r2SCAN+rVV10 gives an N atom (bonded to H and 2 Si, and to Zr of the surface; donating an H bond to O) of intact adsorbed SiMe3(NHSiMe3) on hydroxylated monoclinic ZrO<sub>2</sub>(-111) surface (4.5 bridging OH/nm²) (0.75 nm⁻² coverage) (remark: a bond of the surface opens) a length of the N–H bond of 1.04 angstrom, a shortest N–Si bond length of 1.79 angstrom, a longest N–Si bond length of 1.80 angstrom, a d(N–Zr_surf) of 2.55 angstrom, a H-to-acceptor separation in the H bond donated to oxygen of 1.91 angstrom and a z coordinate relative to the highest non-hydrogen atom of the slab without adsorbate of 1.3 angstrom.
ωB97M-V without VV10//ωB97X-D3(BJ) gives gaseous SiFBr3 (name: tribromofluorosilane) a permanent dipole moment (PDM) of 0.69 D and a rotationally averaged electronic polarisability in the static limit of 12.8 Å3.
ωB97X-D3(BJ) predicts that gaseous W(CO)5⁻ (doublet, anion of: pentacarbonyltungsten) has a net atomic charge of tungsten in the Hirshfeld scheme of -0.07 e, a least positive net Hirshfeld charge on one coordinated CO of -0.22 e, a highest sum of the C and O Hirshfeld charges within one carbonyl ligand of -0.18 e, a Hirshfeld spin population on the W atom of 0.37, a lowest CO ligand spin population (Hirshfeld) of -0.06 and a maximum Hirshfeld spin on an individual carbonyl ligand of 0.17.
PBEsol + Boltzmann transport gives fcc Cu(100) with an ordered adlayer of one H atom per primitive surface cell (primitive surface cell) (remark: the same calculation in r2SCAN missed its lab check; the layer's order was imposed; the layer has no moiré or disorder to scatter from) a complement of the specularity parameter, 1 - p (0 for specular scattering) of 0.023 and a (ρ<sub>film</sub> − ρ<sub>0</sub>)·t/2 for a thick film with two identical surfaces of 0.26 μΩ cm nm.
r2SCAN (VASP) gives interstitial Na at the (4,1) stacking fault on the (0001) plane of silicon carbide (P6<sub>3</sub>mc) (polytype 4H, Zhdanov numbers along the outward normal of the Si face, net charge +1) (remark: not checked against measurements; uncertain by about 0.005 eV from the potential step across the fault) an energy of segregation from the guest's lower-energy side of the polar fault to its preferred site within or next to the fault (negative when bound) of 0.115 eV.
DFT (r2SCAN) gives Te substituting for Si at the Lomer dislocation in silicon (Fd-3m) (Burgers vector 1/2⟨110⟩, line along ⟨110⟩, glide plane (001), core structure: 5/7 ring, one defect per 15.4 Å of line) (remark: the crystal between the cell's cores is strongly sheared) a distance between Te and its closest neighboring atom at the core, charge +1 of 2.67 angstrom, a Löwdin atomic charge of Te at the dislocation core (defect charge state +1) of 0.25 e, a Hirshfeld magnetic moment of Te at the dislocation core in charge state +1 of 0.05 μ_B, a distance from the dislocation core center to the most stable site, q = +1 of 3.0 angstrom and an excess Voronoi volume of its most stable site in the clean dislocation core, for charge state +1 of 20.7 %.
HSE06 on r2SCAN geometries gives an O atom (bonded to 3 In; 3.37 Å from the defect) at an O vacancy holding two H (charge 0; as two H on metals; the missing O was bonded to 4 In; nearest metals In at 2.0 Å, In at 2.1 Å, In at 2.9 Å, In at 3.2 Å and In at 3.6 Å) in amorphous form of In<sub>2</sub>O<sub>3</sub> (remark: such values missed their lab check; a learned potential made the glass; the structure isn't a minimum in HSE06) a ¹⁷O quadrupole coupling C_Q (eQV_zz/h) of 6.31 MHz.
hybrid DFT (HSE06) gives wurtzite GaN with Gd on 4.17% of the cation sites (stress-free, one quasi-random Ga46Gd2N48 cell, single domain) (remark: not checked against measurements) an e33 piezoelectric coefficient of 0.86 C/m², an e31 piezoelectric coefficient of -0.43 C/m², an e15 piezoelectric coefficient of -0.31 C/m² and a clamped-film piezoelectric coefficient e<sub>31</sub>,f of -0.67 C/m².
DFT-PBEsol gives the band of the umbrella of CH3 bonded to N (4 modes per cell) at the reacting site after the step N-H* + HfCp(NMe2)3 → N-Hf(C5H5)(NMe2)2* + HNMe2 on β-Si3N4(0001) with 6.0 NH2 and 6.0 NH per nm² (1.5 nm² cell) (remark: not checked against measurements; the product may have lower forms) an infrared band strength per cell for out-of-plane polarisation of 1.2 km/mol.
optB88-vdW//rev-vdW-DF2 predicts that surface-bound CH<sub>3</sub>CCHC(CH<sub>3</sub>)O on aluminum-terminated RuAl(100) (remark: the same calculation in rev-vdW-DF2 missed its lab check) has a ΔE<sub>f</sub> (vs. CH<sub>4</sub>(g), H<sub>2</sub>O(g), H<sub>2</sub>(g)) of 3.57 eV.
RPBE//rev-vdW-DF2 predicts that the reaction Ru(EtCp)2* → Ru(cyclo[C(CHCH3)CHCHCHCH])(EtCp)* + H* on Ru(10-11) (remark: this method puts whole depositions too far uphill) has a reaction energy with each species adsorbed separately of -1.60 eV.
ωB97M-V/SMD//B3LYP-D4 with 12 explicit outer waters and a learned potential's vibrations gives the aqueous conversion of [Cu(H3SiO4)2(H2O)3] (square pyramidal, doublet, ligand bound by 2 O, protonated at O ×6) to [Cu(H3SiO4)2(H2O)2] (square planar, doublet, ligand bound by 2 O, protonated at O ×6) (balanced by liquid water; ligand, in any protonation state: silicate) (remark: not checked against measurements; unsure by about 10 kJ/mol) a standard Gibbs energy difference (products − reactants) at 25 °C of 20.0 kJ/mol.
DFT (r2SCAN) gives a freestanding 3.04 nm (110) film of nickel monoaluminide (Pm-3m) (15 atomic planes, ordered array of 8.6 N adatoms per nm² on the upper surface, at 300 K, current flow in the [001] direction, resolved by projecting onto atom-centered spheres) (remark: the adsorbed layer is unstable against desorbing as molecules) a percentage of ballistic conductance due to states more than 75% localized within 5 Å of the surface of 5 %.
optB88-vdW//rev-vdW-DF2 predicts that CO* ⟶ C* + O* on NbSi<sub>2</sub>(10-12) with Si termination (remark: not checked against measurements; the surface itself rearranges) has a reaction energy with each species adsorbed separately of -1.15 eV.
harmonic transition-state theory on optB88-vdW//rev-vdW-DF2 gives Ni(PF<sub>3</sub>)<sub>4</sub>* dissociation to Ni(PF<sub>3</sub>)<sub>3</sub>* + PF<sub>3</sub>* on NiSi<sub>2</sub>(111)-Si (remark: the same calculation in rev-vdW-DF2 missed its lab check on barriers; only an estimate, as no saddle converged) a log10 k<sub>fwd</sub> (s⁻¹) at 200 °C of 0.2, a log10 k<sub>fwd</sub> (s⁻¹) at 300 °C of 2.5, a log10 k<sub>fwd</sub> (s⁻¹) at 400 °C of 4.0, a 300 °C reverse rate constant per site at unit coverages, log10(k/s⁻¹) of 0.5 and a log10 of the fraction of gas-phase collisions with the surface that lead to reaction at 300 °C of -9.6.
r2SCAN+rVV10 predicts that a freestanding nanosheet of polar Pmn2_1-phase HfO<sub>2</sub> with (011) faces and 5 cation layers (planes indexed in a 3.4 Å × 5.1 Å × 3.8 Å cell, F⁻ adsorbates (positive face) and O-site F (negative face), each at a coverage of 1 per 43 Å² cell) (remark: not checked against measurements; it may have no barrier to the lower form; only metastable; the k-mesh can miss a band edge) has an electron affinity χ of the positively poled surface, referenced to the bulk conduction band minimum of 4.18 eV and a depth of the bulk conduction band minimum below the vacuum level of the negative polar face of 3.77 eV.
HSE06 on r2SCAN+rVV10 geometries gives polar orthorhombic (Pca21) ZrO2 with Y on 12.5% of the cation sites and Mo on 6.25% of the cation sites (stress-free, one quasi-random Zr26Y4Mo2O64 cell, uniform polarization reversal through the tetragonal structure) (remark: not checked against measurements; the path passes a structure below both polar states; probably an upper bound) a ferroelectric switching barrier of 9.2 meV per formula unit.
r2SCAN on rescaled PBEsol geometries gives an unsupported nanowire of diameter 0.66 nm with its axis along [110], made of cobalt aluminide (Pm-3m) (12-atom Al<sub>6</sub>Co<sub>6</sub> repeat unit, axial transport at 300 K) (remark: not checked against measurements) a Sharvin conductance at a Fermi-level offset of -0.2 eV of 3.31 G₀, a Sharvin conductance at a Fermi-level offset of -0.1 eV of 3.36 G₀, a Sharvin conductance at a Fermi-level offset of +0.1 eV of 1.54 G₀ and a Sharvin conductance at a Fermi-level offset of +0.2 eV of 1.15 G₀.
hybrid DFT (HSE06) gives Li diffusing interstitially in bixbyite yttrium oxide (path: the lowest for long-range travel, charge +1) (remark: not checked against measurements) a lowest eigenvalue of the saddle-point elastic dipole tensor relative to the orientation-averaged ground state (positive for lattice expansion) of -4.1 eV, a ΔP<sub>2</sub> (ΔP<sub>1</sub> ≤ ΔP<sub>2</sub> ≤ ΔP<sub>3</sub>), principal values of the saddle-point elastic dipole minus the orientation-averaged ground-state dipole, positive = expansive of -3.2 eV and a largest principal value of the saddle-point elastic dipole tensor relative to the orientationally averaged ground-state dipole tensor (positive for lattice expansion) of -0.3 eV.
LAK on r2SCAN geometries gives GaAs (space group F-43m) doped with 6.9×10²⁰ cm⁻³ Se occupying 3.12% of the As sublattice (periodically doped with neutral impurities, r2SCAN cell parameters from before doping, excluding SOC) (remark: not checked against measurements) an energy of the L-point electron valley measured from the conduction-band edge, without doping of 0.269 eV and a L-valley energy shift with respect to the CB edge due to doping of 0.069 eV.
optB88-vdW//r2SCAN+rVV10 gives an inhibitor layer of butylphosphonic acid (bound by BuPO3H2 → PC4H10O3* + ½ H2) on bare Pt(111) (1.67 nm² cell) (remark: r2SCAN+rVV10 missed its lab check on layers' densities and losses; the full layer is bonded otherwise than a lone molecule) a reaction energy per added molecule from 4.2 to 4.8 per nm² of -1.39 eV and a reaction energy per added molecule from 4.8 to 5.4 per nm² of 0.80 eV.
rev-vdW-DF2//r2SCAN+rVV10 predicts that the reaction aniline → C6H6N* + H* (by C-H scission) on bare WC(0001), ending in W (simulation cell cross-section 0.88 nm²) (remark: r2SCAN+rVV10 missed its lab check on barriers) has an E<sub>TS</sub> − E<sub>IS</sub>, with the adsorbed state as initial state (IS) of 1.21 eV and a ΔE<sub>TS</sub> (vs. separated reactants) of -1.92 eV.
transition-state theory on rev-vdW-DF2//r2SCAN+rVV10 (no better than guessing on published processes) gives the initial uptake of Mo(CO)6 after the inhibitor trimethylamine (100 Pa; a layer with a one-molecule gap in each cell wherever it stays) on bare W(110) surface versus an amorphous Si<sub>3</sub>N<sub>4</sub> surface with 4.3 NH<sub>2</sub> per nm² and 4.3 NH per nm² (10 Pa precursor partial pressure) (remark: this method missed its lab check on sticking probabilities; first steps on ideal surfaces, not a film's selectivity; one patch of a glass that a learned potential made; the slab has a lower form; this approach missed its lab check on selectivity; uptake on W(110) may be too high) a log10 of the uptake selectivity for W(110) over Si<sub>3</sub>N<sub>4</sub> (ratio of rates) at 150 °C of 13.2, a log10 of the uptake selectivity for W(110) over Si<sub>3</sub>N<sub>4</sub> (ratio of rates) at 250 °C of 11.5 and a log10 of the uptake selectivity for W(110) over Si<sub>3</sub>N<sub>4</sub> (ratio of rates) at 350 °C of 10.3.
B2GP-PLYP-D3(BJ)//ωB97X-D3(BJ) gives the Cl⁻ + ZnF⁺ ion-pair channel of gas-phase ZnFCl under electron impact (remark: not checked against measurements) a thermodynamic threshold energy at 0 K of 10.22 eV.
PBEsol ΔSCF on r2SCAN+rVV10 geometries gives a surface Mo atom (bonded to 10 Mo, and to N of the adsorbate; 0.1 Å above the adsorbate-free surface's top heavy atom) beside intact adsorbed NMe3 on Mo(110) (clean surface) (0.89 nm⁻² coverage) (remark: its lab check passed, but had no case like this) an E<sub>B</sub>(Mo 3d5/2) (E<sub>F</sub> = 0, calibrated to one experimental line) of 227.81 eV and a XPS chemical shift of Mo 3d5/2 from the substrate component of -0.09 eV.
r2SCAN+rVV10 predicts that the reaction Si(nBu)(OH)3 → Si(nBu)(OH)2* + OH* (Si(nBu)(OH)3 = butyltrihydroxysilane) on bare W(110) slab (simulation cell cross-section 1.13 nm²) (remark: this method missed its lab check on barriers; the adsorbed molecule has a nearly broken bond) has an E<sub>TS</sub> − E<sub>IS</sub>, with the adsorbed state as initial state (IS) of 0.19 eV.
harmonic transition-state theory on RPBE//rev-vdW-DF2 gives the reaction Al(C2H5)3Br* → Al(C2H5)2Br* + C2H5* on Al-terminated Al3Ti(110) (remark: only an estimate, as no saddle converged; a reactant or product has no intact minimum) a log10 k<sub>fwd</sub> (s⁻¹) at 200 °C of 9.2, a log10 k<sub>fwd</sub> (s⁻¹) at 300 °C of 9.8 and a log10 k<sub>fwd</sub> (s⁻¹) at 400 °C of 10.3.
rev-vdW-DF2 predicts that Mn_2/GaN(10-10) (clean surface) (lowest total energy among the structures sampled, no cluster-surface reaction) (remark: the same calculation in r2SCAN+rVV10 missed its lab check) has an E<sub>b</sub>/n relative to isolated adatoms (positive = attractive) of 0.19 eV, a ΔE for detaching one adatom to infinite separation on the surface of 0.38 eV and an average binding energy per atom of the supported cluster, free-atom reference (positive = bound) of 2.52 eV.
r2SCAN + spin-orbit coupling + Boltzmann transport with a constant relaxation time predicts that NbRh (P4/mmm) (r2SCAN structure) (remark: the same calculation in r2SCAN missed its lab check on Hall coefficients for a constant mean free path; the lattice has imaginary phonons at 295 K in one or more functionals) has a weak-field ordinary Hall coefficient at 295 K with the magnetic field along the a axis of 1.42 ×10⁻¹⁰ m³/C, a low-field ordinary Hall coeff. (295 K, B ∥ c, n-type negative) of 0.976 ×10⁻¹⁰ m³/C and a 295 K ordinary Hall coeff. (low field, avg. over directions, − for electrons, + for holes) of 1.27 ×10⁻¹⁰ m³/C.
r2SCAN+rVV10 predicts that the reaction MoCp2H2 → MoH2(C5H5)* + C5H5* (MoCp2H2 = bis(cyclopentadienyl)dihydridomolybdenum) at a full inhibitor layer of bis(dimethylamino)dimethylsilane (bound by SiMe2(NMe2)2 → SiC4H12N* + C2H6N*; 1.1 per nm²) on bare TiN(100) (1.78 nm² cell) (remark: not checked against measurements) has a ΔE<sub>TS</sub> (vs. separated reactants) of 1.37 eV, an E<sub>TS</sub>(inhibited) − E<sub>TS</sub>(uninhibited), each at its best site of 3.45 eV and a ΔE, separated reactants → adsorbed products of -0.27 eV.
HSE06 ΔSCF on r2SCAN geometries predicts that an O atom (neighbours Ga at 1.86 Å (which has 4 O), Zn at 1.99 Å (4 O), Zn at 2.00 Å (5 O), In at 2.42 Å (6 O); 2.08 Å from the defect) at an O vacancy (charge +2; the missing O was bonded to 2 In and 2 Zn; nearest metals Zn at 2.3 Å, In at 2.4 Å, Zn at 2.5 Å, In at 2.6 Å and Zn at 3.0 Å) in amorphous indium gallium zinc oxide with an atomic ratio of In:Ga:Zn = 5:1:6 (remark: not checked against measurements; a learned potential made the glass; without the cell's charged background, about 0.2 eV higher per unit of positive charge) has an O 1s core-level binding energy shift relative to the O average in the defect-free film of 0.56 eV.
RPBE predicts that a Si dangling bond (backed by three Si, a model of the Pb1 centre) near the interface of SiO<sub>2</sub> on (001)-oriented Si (0.6 Å into the Si from interface 2, total charge 0, reaction: Si-H + HF → Si-F + H2) (remark: one path at one site in one model; the products have a lower arrangement; not checked against measurements) has a relative energy of the final state (zero = neutral passivated site alone + HF gas) of 0.02 eV.